First-principles data

At the r2SCAN+U level, Ti3SiO6 (P-1) shows a crystal density of 3.83 g/cm^3 and an energy relative to competing phases of 60 meV per atom.
According to r²SCAN, cubic NaIn₃ (Pm3̄m, #221) has a net magnetization of 0.00 μB per atom.
At the r²SCAN level, a tetragonal FeThN₂(101) slab (P4/mmm, #123) shows a work function of 3.53 eV.
At the r2SCAN+rVV10 level, cubic LiHgIn₃Bi₄ (P4̄3m, #215) shows a volume per atom of 34.2 Å³ per atom.
According to LAK, orthorhombic Ca₂AuRuO₆ (Imma, #74) has a crystal density of 5.87 g/cm^3.
At the the RPA on formation and cohesion (on r2SCAN's orbitals) level, monoclinic FePSe (P2₁/c, #14) shows a formation energy E_f at the RPA level of -0.48 eV/atom and an E_coh (RPA) of 3.79 eV/atom.
According to r²SCAN, triclinic YTi₃N₅ (P1̄, #2) has a calculated Eg (direct) of 1.57 eV.
According to r2SCAN+rVV10, rhombohedral AgSnTe₂ (R3̄m, #166) has a bulk elastic modulus of 60 GPa.
According to r²SCAN, triclinic Zn₃InGaN₄ (P1, #1) has a crystal density of 6.14 g/cm^3, an energy relative to competing phases of 24 meV per atom and a cohesive energy of the solid of 3.36 eV/atom.
At the HSE06 level, NaOsWO6 (R3) shows a net magnetization of 0.00 μB per atom.
According to r²SCAN, half-Heusler NbRuSb has a formation energy per atom of -0.53 eV/atom.
According to r²SCAN, tetragonal RbCaS (P4/nmm, #129) has a formation energy per atom of -1.37 eV/atom.